compound & space group & functional & result \\
\hline
monoclinic AlBNSb & Cm & r2SCAN+rVV10 & near-Fermi-level density of states (DOS, window half-width ≈ 0.2 eV) 0.217 states/eV per atom \\
MgAg2In & Fm-3m & r2SCAN+rVV10 & near-Fermi-level density of states (DOS, window half-width ≈ 0.2 eV) 0.198 states/eV per atom; mean carrier speed at the Fermi energy 14.64 10⁵ m/s \\